crystal, space group, case, theory, result
Cu4In2Al2S6TeSe, No. 1, at p = 1 GPa, hybrid DFT (HSE06), theoretical smallest direct gap 1.870 eV
HfTi2SiC4, No. 156, -, r²SCAN-L, electron effective mass 0.69 m_e
Ti2VSi2, No. 127, fixed Hf2VSi2 cell, PBEsol+DMFT, theoretical band gap 0.00 eV
BaYMn4P4, No. 123, -, hybrid DFT (HSE06), density of states within about 0.2 eV of the Fermi level 0.239 states/eV per atom; spin polarisation near the Fermi level -14.81 %; largest spin moment on one atom 4.212 μB